DFT results

| Formula | Case | Theory | Remark | Log10 of the uptake rate on TiN(100) over that on HfO2 (250 °C) | Log10 of the uptake rate on TiN(100) over that on HfO2 (400 °C) | Log10 of the uptake rate on TiN(100) over that on HfO2 (550 °C) |
|---|---|---|---|---|---|---|
| bare TiN(100) against amorphous HfO2 terminated by 6.7 OH per nm² | initial uptake of MoO2Cl2 with no inhibitor, under 10 Pa of precursor | transition-state theory on rev-vdW-DF2//r2SCAN+rVV10 (no better than guessing on published processes) | this method missed its lab check on sticking probabilities; first steps on ideal surfaces, not a film's selectivity; one patch of a glass that a learned potential made; this approach missed its lab check on selectivity; uptake on TiN(100) may be too high | 0.0 | 0.1 | 0.4 |